Computed values

Calculations on monoclinic CaSb2O4 (No. 12) with r2SCAN meta-GGA yield a bulk modulus of 25 GPa.

Calculations on cubic ScFeRh2 (No. 225) with r2SCAN meta-GGA yield a bulk modulus of 176 GPa.